Simulation summary

formula	space group	case	method	remark	result	experiment
Ag2SrGeS4	I222	(001) face, 3.8 Å thick film	optB88-vdW	-	ionization potential 5.79 eV	-
Pt3VTe8	P-3m1	-	LDA	-	density of states within about 0.4 eV of the Fermi level 0.550 states/eV per atom; spin polarisation near the Fermi level 40.44 %; largest spin moment on one atom 1.719 μB	-
Co6FeMn5	Cmmm	neutral manganese vacancy (V(Mn)) (site 1 of 3), 36-atom cell, μi = μi(pure element)	PBEsol	-	defect formation energy 2.33 eV	-
SnGeSe4	Pc	neutral selenium vacancy (V(Se)) (site 3 of 4), 36-atom cell, μi = μi(pure element)	HSE06	-	defect formation energy 1.30 eV	-
fluorite-type Sn2Pt	-	(110) face, 4.6 Å thick film	r²SCAN	-	theoretical band gap 0.00 eV	-
CdO (cadmium oxide)	Pm-3n	(111) face, 5.4 Å thick film	MACE-MPA-0+D3(BJ) (machine-learned potential)	-	surface energy 0.68 J/m²	CdO (Fm-3m): mean surface energy 0.5 J/m² (rough surface enthalpy from heat of dissolution of powder, heat of solution calorimetry)
ScRuFe2C	P4/mmm	neutral Ru vacancy, 30-atom cell, from the pure elements	PET-OMat-S (machine-learned potential)	-	defect formation energy 0.99 eV	-
ZnAl2SnN4	Pm	-	PET-OMat-S (machine-learned potential)	-	energy of formation -0.66 eV per atom	-
Hf2S	P63/mmc	(11-20) surface, 8.4 Å film	HSE06	-	work function 3.33 eV	-
16H polytype of cadmium iodide	P6_3mc	two-dimensional crystal, 1 ML	HSE06+D3	-	ionization potential 7.01 eV	-
Ru5NbTa2Ti2	P4/mmm	(101) face, 12.0 Å thick film	r2SCAN+SOC	-	theoretical band gap 0.00 eV	-
Sc5RbTe2Se6	Cm	-	PBEsol	-	hole mass (harmonic mean over directions) 0.259 m_e; energy of mixing from RbSc5Te8 and RbSc5Se8 in the C2/m structure 12.34 meV/atom	-
CsAsH	C2/m	(010) surface, 5.6 Å film	r²SCAN	-	theoretical smallest direct gap 1.008 eV	-
RhNb	Pmma	-	r2SCAN+SOC	-	density of states within about 0.4 eV of the Fermi level 0.866 states/eV per atom	-
VSnS4	Imma	-	PBEsol+DMFT	-	largest lasting moment of a d shell in the paramagnet 0.905 μB; largest instantaneous moment of a d shell 1.912 μB; mass enhancement of the quasiparticles 1.762	-
As2SSe2	R-3m	neutral As-on-S antisite, 35-atom cell, from the pure elements	r2SCAN+D3(BJ)	doubtful: the cells may differ in a second way, such as a distortion that only some of them made, so their differences needn't come from the stated change	defect formation energy 0.98 eV	-
Sb2O3	Pccn	(001) surface, 5.4 Å film	PBEsol	-	surface energy 0.69 J/m²	-
Al3AuRh2Zr3	P-62m	neutral interstitial nitrogen (N(i)), 27-atom supercell	r²SCAN	-	largest shift of a host atom 0.370 Å	-
ScYN2	R3m	oxygen on the nitrogen site (O(N)) (site 8 of 8), 1 out of 24	MACE-MPA-0+D3(BJ) (machine-learned potential)	-	substitution energy -3.49 eV	-
Fe4ScAs2	P4_2/mnm	-	PBEsol	-	elastic constant C13 135.8 GPa; elastic constant C33 195.3 GPa; elastic constant C44 107.8 GPa; largest spin moment on one atom 1.048 μB; Poisson's ratio (Hill average) 0.302; longitudinal speed of sound in a polycrystal 5.974 km/s	-
Ge7Si9	Cm	neutral silicon vacancy (V(Si)) (site 1 of 9), Si-rich environment, 48 atoms per supercell	HSE06	doubtful: it includes the strain energy of another functional's geometry	defect formation energy 3.66 eV	-
HfTiMo2N2	Pm	neutral Hf-on-Ti antisite, 24-atom cell	r²SCAN	-	mean outward shift of the defect site's first shell of neighbours 0.056 Å; largest shift of a host atom 0.057 Å	-
ReW3SSe7	Pm	nitrogen on the selenium site (N(Se)) (site 5 of 7), 14.3% N substitution	rVV10	-	density of states within about 0.4 eV of the Fermi level 0.173 states/eV per atom; net spin moment of the cell 0.000 μB; largest spin moment on one atom 0.000 μB	-
Ga5PtRh4	P4/mmm	(110) face, 4.1 Å thick film	r2SCAN+SOC	doubtful	density of states within about 0.2 eV of the Fermi level 0.463 states/eV per atom	-
MoWZrN2	Cc	(010) face, 5.2 Å thick film	r2SCAN+SOC	doubtful: it includes the strain energy of another functional's geometry	surface energy 2.27 J/m²	-
W2MoReS8	Imm2	Ta substituting for W, 1 in 4	MACE-MPA-0 (machine-learned potential)	doubtful: it includes the strain energy of another functional's geometry	substitution energy -0.07 eV	-
TlLi2	Cmcm	lead on the thallium site (Pb(Tl)), 1 out of 12	r2SCAN+rVV10	-	substitution energy -0.38 eV	-
CsMnCl3 (cesium manganese chloride)	R3m	indium on the manganese site (In(Mn)) (site 2 of 3), 1 out of 6	BEEF-vdW	doubtful: the moment doesn't fit the electron count, so bands are partly filled on this k-mesh	net spin moment of the cell 5.781 μB; largest spin moment on one atom 4.479 μB	-
Cd3S2Se	Cc	-	HSE06	-	theoretical band gap 1.96 eV	-
Ag3Hf	P4/nmm	(100) face, 8.0 Å thick film	PBEsol	-	work function 3.85 eV	-
Rb2TcCl2I4	C2/m	(110) surface, 12.2 Å film	r²SCAN	-	mean distance to the nearest neighbour 2.752 Å; distance between the film's outermost nuclei 9.842 Å; shortest distance between two atoms 2.339 Å	-
Ga4PtRu2	I4/mmm	-	r²SCAN	-	lattice constant a 5.941 Å; lattice constant c 6.031 Å	-